AlCu2InO4 (space group P-3m1, no. 164), under biaxial strain of -2.4% in the (0001) plane, other dimensions fixed / PBE+D3(BJ) / strain energy per atom: 12.09 meV per atom / average in-plane stress (σ_xx + σ_yy)/2 (tensile > 0): -7.084 GPa
Zr3CN2 (space group C2/m, no. 12), 44% unlike-species pairs, C2/m ordering / PET-OMAD-S (machine-learned potential) / E_form: -1.68 eV atom⁻¹
Al2Mo (space group Fm-3m, no. 225) / GGA-PBEsol / calculated density: 4.550 g cm⁻³ / average nearest-neighbour interatomic distance: 2.609 Å / a-axis lattice constant: 6.026 Å / average distance from the Mo site to its 8 nearest neighbors: 2.609 Å
ordered Zn0.25Cd0.75Te (space group P-43m, no. 215), [110] axis strained uniaxially by -1.2% / bond-order (force field) (remark: without LO-TO splitting) / highest optical phonon frequency at Γ: 222 cm^-1
ordered Sn0.5Ge0.5Te (space group Cm, no. 8) / GGA-PBEsol / lowest zone-centre optic mode frequency (negative when imaginary): 36.00 cm^-1
TiMoAl6 (space group P4/mmm) / GGA-PBEsol (remark: without LO-TO splitting) / highest optical phonon frequency at Γ: 375 cm^-1
ordered In0.75Al0.25N (space group Pm, no. 6), biaxial ε_∥ = -1.5%, (100) plane / PBE+D3 / reciprocal of the direction-averaged inverse hole effective mass: 0.210 m0
ScBiAl2O6 (space group R3, no. 146), at the lattice parameters of ScInAl2O6 / mBJ / calculated minimum direct band gap: 3.989 eV
zinc hexafluorostannate (space group Pm, no. 6), biaxial ε_∥ = -1%, (100) plane / r2SCAN+D3(BJ)-ATM / calculated minimum direct band gap: 2.616 eV
half-Heusler TiCoAs / GGA-PBEsol / a-axis lattice constant: 5.538 Å / calculated density: 7.107 g cm⁻³ / average nearest-neighbour interatomic distance: 2.398 Å / shortest Ti–X distance (X in the first shell): 2.398 Å / first-shell Ti bond distance (max.): 2.398 Å
Na3H6TaO7 (space group R3, no. 146) / LDA / calculated minimum direct band gap: 4.465 eV
ordered TiGe0.5Si1.5 (space group C2, no. 5), biaxial ε_∥ = -1.5%, (001) plane / GGA-PBEsol / volume: 13.9 Å³ per atom
Ti2AlC MAX phase (space group P63/mmc) / GGA-PBEsol / volume: 13.7 Å³ per atom
SLAO (space group I4mm, no. 107) / GGA-PBEsol (remark: without LO-TO splitting) / highest optical phonon frequency at Γ: 672 cm^-1
InGaAlP3 (space group Imm2, no. 44) / GGA-PBEsol / a-axis lattice constant: 3.946 Å / unit-cell edge length b: 3.953 Å / c lattice constant: 16.83 Å / calculated density: 3.851 g cm⁻³ / average nearest-neighbour interatomic distance: 2.398 Å
La2MnAlO6 (space group R-3, no. 148), at the lattice parameters of La2MnFeO6 / GGA-PBE / average nearest-neighbour interatomic distance: 2.048 Å / average distance from the Al site to its 6 nearest neighbors: 1.936 Å
Sn2SiGeO8 (space group Pmmm, no. 47), biaxial ε_∥ = -0.5%, (001) plane / GGA-PBEsol / volume: 10.4 Å³ per atom
CrTaN2 (space group P4/mmm, no. 123) / GGA-PBE / volume: 10.0 Å³ per atom
Ba3Al2Pb2 (space group Immm, no. 71) / rVV10 (remark: doubtful: it includes the strain energy of another functional's geometry) / E_form: -0.45 eV atom⁻¹
L12 Au3Ag (space group Pm-3m, no. 221) / optB88-vdW / density of states within about 0.2 eV of the Fermi energy: 0.279 states/eV per atom / Hill shear modulus: 22.40 GPa / Hill-averaged Young's modulus: 63.61 GPa / C11: 149.5 GPa / C12: 123.3 GPa / C44: 32.13 GPa
HfSSe, sheet, +2.25% biaxial strain in its plane / LDA / lowest zone-centre optic mode frequency (negative when imaginary): 108.1 cm^-1
TiSSe, sheet, uniaxial ΔL/L_0 = +3% along the in-plane direction orthogonal to a shortest lattice vector / RPBE / density of states within about 0.2 eV of the Fermi energy: 0.157 states/eV per atom / strain energy per atom: 5.070 meV per atom / uniaxial membrane stress (negative in compression): 1.756 N/m
SrSnTi2O6 (space group Amm2, no. 38) / r²SCAN / volume: 12.4 Å³ per atom
Sn4SSeTe2 (space group P2/m) / GGA-PBEsol (remark: doubtful: it includes the strain energy of another functional's geometry) / E_form: -0.34 eV atom⁻¹